According to DFT-r2SCAN, C at the Σ11 (113)[1-10] symmetric tilt grain boundary in fcc Ag (most stable site, one solute atom per 0.70 nm²) has a r<sub>min</sub>(C–Ag) measured from the solute of 2.26 Å, a net atomic charge of the C solute (Bader) of -0.77 e and a Voronoi cell volume of the C solute of 11.2 Å3.